First-principles data

[MACE-MPA-0 (machine-learned potential)] BaPb2O3 (space group Immm): volume = 19.5 Å³ per atom